Computed values

With WC, we obtain for ordered Cd₀.₇₅Zn₀.₂₅O [P-43m] (ε_biax = +1% in the (110) plane, all other strains zero) a lowest zone-centre optic mode frequency (negative when imaginary) of 76.69 1/cm.
With DFT (r2SCAN), we obtain for LaLuScAu₃ intermetallic [I4/mmm] a lowest zone-centre optic mode frequency (negative when imaginary) of 10.76 1/cm.
With DFT (LDA), we obtain for CaMg2Sb2 [P-3m1] (at 6 GPa) a lowest zone-centre optic mode frequency (negative when imaginary) of 91.19 1/cm.
With PET-OMat-S (machine-learned potential), we obtain for InB₄P₅ [R3m] a lowest zone-centre optic mode frequency (negative when imaginary) of 24.51 1/cm.
With DFT-PBEsol, we obtain for Sr₂PdZn intermetallic [R3m] a lowest zone-centre optic mode frequency (negative when imaginary) of 71.94 1/cm, a 300 K lattice-scattering resistivity in the basal plane of 14.87 μΩ cm, a phonon contribution to the c-axis resistivity at 300 K of 15.70 μΩ cm, a total EPC strength λ of 0.192 and a mean free path le of conduction electrons at 300 K of 13.45 nm.
Calculations on Ag3VSSe3 [R3m] with PET-OMAD-S+D3(BJ) (machine-learned potential) yield a lowest zone-centre optic mode frequency (negative when imaginary) of 33.04 1/cm.
Calculations on SrCO3 [Imm2] with vdW-DF-C09 yield a lowest zone-centre optic mode frequency (negative when imaginary) of 76.21 1/cm.
With hybrid DFT (HSE06), we obtain for Y₄AsBiSb₂ [Cmmm] a lowest zone-centre optic mode frequency (negative when imaginary) of 64.08 1/cm.
Calculations on ordered Cu₅Sn₀.₅Ge₀.₅ [C2/m] (6 GPa) with DFT-PBEsol yield a lowest zone-centre optic mode frequency (negative when imaginary) of 76.18 1/cm.
With DFT (r2SCAN), we obtain for Ca2Ag8ZnHg [P-6m2] (on the lattice of Sr2Ag8ZnHg) a lowest zone-centre optic mode frequency (negative when imaginary) of 28.86 1/cm.
With PET-OMat-S (machine-learned potential), we obtain for NaBe4Sb3 [R-3m] a lowest zone-centre optic mode frequency (negative when imaginary) of -38.37 1/cm.
With DFT (r2SCAN), we obtain for barium arsenide (BaAs₃) [C2/m] (ε_biax = +1.6% in the (001) plane, all other strains zero) a lowest zone-centre optic mode frequency (negative when imaginary) of 45.00 1/cm.
Calculations on Ti2PdSb3 [P-4m2] with PET-OMAD-S (machine-learned potential) yield a lowest zone-centre optic mode frequency (negative when imaginary) of 77.07 1/cm.
With PET-OMAD-S (machine-learned potential), we obtain for Al₂Cs₂N₂S [C2/m] a lowest zone-centre optic mode frequency (negative when imaginary) of 37.38 1/cm.
Calculations on cesium rubidium indium bromide (CsRb₂InBr₄) [P2/m] (uniaxial ε_[010] = +3.6%, ε⊥ = 0) with DFT (r2SCAN) yield a lowest zone-centre optic mode frequency (negative when imaginary) of -29.12 1/cm, an ε∞ (isotropic average) of 2.838 and a mean long-wavelength refractive index of 1.685.
With DFT-PBEsol, we obtain for ordered RhCd₀.₅Hg₁.₅ [Cmmm] ([010] axis strained uniaxially by -3%) a lowest zone-centre optic mode frequency (negative when imaginary) of 72.71 1/cm.
Calculations on HfTa₂Al₄ intermetallic [I4/mmm] with SevenNet-0 (machine-learned potential) yield a lowest zone-centre optic mode frequency (negative when imaginary) of -27.78 1/cm.
With Tersoff (force field), we obtain for SiGe7 [P-4m2] a lowest zone-centre optic mode frequency (negative when imaginary) of 100.3 1/cm.
With PET-OMat-S (machine-learned potential), we obtain for CrCo₂Al intermetallic [Fm-3m] (-1% isotropic strain within the (001) plane) a lowest zone-centre optic mode frequency (negative when imaginary) of 219.0 1/cm.
With PET-MAD-S 1.6 (machine-learned potential), we obtain for potassium beryllium phosphide (KBeP) [P-6m2] a lowest zone-centre optic mode frequency (negative when imaginary) of 135.3 1/cm.
Calculations on MoNbS₃Se [P3m1] with r2SCAN+D3(BJ) yield a lowest zone-centre optic mode frequency (negative when imaginary) of 26.57 1/cm.
With r2SCAN+D4, we obtain for Al₃BN₄ [P-43m] a lowest zone-centre optic mode frequency (negative when imaginary) of 352.2 1/cm, an ε∞ (isotropic average) of 4.478, a mean long-wavelength refractive index of 2.116 and a birefringence n∥ − n⊥ relative to the optic axis of 0.000.
With DFT (r2SCAN), we obtain for TaTiNb4Si4 [P4/m] (+0.5% biaxial strain in the (001) plane) a lowest zone-centre optic mode frequency (negative when imaginary) of 107.0 1/cm.
Calculations on ScBiSbInO₆ [R3] (6 GPa) with DFT-PBEsol yield a lowest zone-centre optic mode frequency (negative when imaginary) of 93.53 1/cm, an ε∞ (isotropic average) of 6.149, a mean long-wavelength refractive index of 2.480 and a birefringence n∥ − n⊥ relative to the optic axis of -0.123.